First-principles data

calcium carbonate-IIIb, (100) slab, 8.7-Å-thick slab
functional: LDA
theoretical Eg: 4.59 eV